Q: What does PBE give for Ca1 Hf2 O7 Sr2 (I4mm) (under 1.5 GPa pressure)?
A: The effective mass of electrons is 0.51 m0.

Task: estimate the PBE result for ordered Ge0.25Si0.75O2 (C2) (biaxially strained by +3% in the (001) plane).
Answer: longest Si–X distance (X = first-shell neighbor) 1.649 Å and relative change in the (001) interplanar spacing -0.042 %